We ran r2SCAN on SrMgPdGa (R3m) and found that its E_form is -0.54 eV atom⁻¹. We ran r2SCAN on Y3ScIr4 (P4/mmm) and found that its E_form is -0.91 eV atom⁻¹. We ran r2SCAN on Ag3Zn2 (Fdd2) and found that its E_form is -0.02 eV atom⁻¹. We ran r2SCAN on ZnGaAl5 (P4/mmm) and found that its E_form is 0.10 eV atom⁻¹. When ScCu6Al (Pm-3) is calculated with r2SCAN, the E_form is -0.13 eV atom⁻¹. When Ag4InAl2 (P3m1) is calculated with r2SCAN, the E_form is 0.01 eV atom⁻¹. When Y3RhAu2In3 (P-62m) is calculated with r2SCAN, the E_form is -0.88 eV atom⁻¹. When NdPdGa (Pnma) is calculated with r2SCAN, the E_form is -0.89 eV atom⁻¹. When HoSe2 (P4/nmm) is calculated with r2SCAN, the E_form is -1.78 eV atom⁻¹. When LaPd6P4 (P-6m2) is calculated with r2SCAN, the E_form is -0.66 eV atom⁻¹. We ran r2SCAN on Y2Zn6Al (C2/m) and found that its E_form is -0.37 eV atom⁻¹. When Bi3NiMn2O9 (C2/c) is calculated with r2SCAN+U, the E_form is -1.52 eV atom⁻¹. We ran r2SCAN+U on Sr2Fe2F10·H2O (Cmce) and found that its E_form is -2.96 eV atom⁻¹. When PdAs (P6_3/mmc) is calculated with r2SCAN, the E_form is -0.29 eV atom⁻¹. When Ag7TaS6 (Cm) is calculated with r2SCAN, the E_form is -0.37 eV atom⁻¹. When Y2Cu (C2/m) is calculated with r2SCAN, the E_form is -0.14 eV atom⁻¹. We ran r2SCAN on ScFeGa (Amm2) and found that its E_form is -0.42 eV atom⁻¹. We ran r2SCAN on MnAg2Au8 (C2/m) and found that its E_form is -0.12 eV atom⁻¹. We ran r2SCAN on W2Ru3Os3 (Pm) and found that its E_form is -0.05 eV atom⁻¹. When ScZr3Sn (P-1) is calculated with r2SCAN, the E_form is -0.27 eV atom⁻¹. When Cu6Au2Zn3 (P-1) is calculated with r2SCAN, the E_form is -0.02 eV atom⁻¹. We ran r2SCAN on Ba(O2)3 (Pbca) and found that its E_form is -0.83 eV atom⁻¹. When La2Ni3AuAs4 (P-4m2) is calculated with r2SCAN, the E_form is -0.85 eV atom⁻¹. When CaSnS2 (P2_1/c) is calculated with r2SCAN, the E_form is -1.43 eV atom⁻¹. We ran r2SCAN on Pb2VO2(SeO3)2Cl (P2_1) and found that its E_form is -1.47 eV atom⁻¹. We ran r2SCAN on Li4SnO4 (Cmcm) and found that its E_form is -2.01 eV atom⁻¹. We ran r2SCAN on Y2Ru3Zn (R-3m) and found that its E_form is -0.35 eV atom⁻¹. We ran r2SCAN+rVV10 on C10H18O6Zn (P2_1/c) and found that its E_form is -0.51 eV atom⁻¹. We ran r2SCAN on Cr5Te4Se4 (C2/m) and found that its E_form is -0.61 eV atom⁻¹. When FeIr5 (P-62m) is calculated with r2SCAN, the E_form is -0.02 eV atom⁻¹. When Tl3Ca2NpSe6 (C2/m) is calculated with r2SCAN+rVV10, the E_form is -1.33 eV atom⁻¹. We ran r2SCAN+rVV10 on Sn8Te4Se3S (R-3m) and found that its E_form is -0.35 eV atom⁻¹.